r2SCAN meta-GGA gives Ba6Au3In [Amm2] a bulk modulus B of 22 GPa.
r2SCAN meta-GGA gives the (103) surface of TiMnPt2 [P4/mmm] a surface energy σ of 1.9 J/m2.
HSE06 hybrid DFT predicts that Ba3Fe2O6 [P21/c] has a volume of 19 Å^3/atom.
AFQMC on cohesion (with the RPA's size correction) gives TlSbTe₂ [R-3m, rhombohedral] an auxiliary-field QMC cohesive energy E_coh of 2.72 eV/atom and a correlation fraction of the cohesive energy (E_coh^corr/E_coh) of 78 %.